Crystal  Case  Method  QTAIM charge of the reacting N atom in the transition state [e]  QTAIM charge of the reacting F atom in the transition state [e]  QTAIM charge of the reacting H atom in the transition state [e]
bare ZrN(100)  etch step *Zr + *NH2 + HF(g) → *Zr-F + NH3(g) (HF turning NH2 into NH3; once the site has reacted with 2 HF), 1.36 nm² cell  r²SCAN+rVV10  -1.40  -0.78  0.73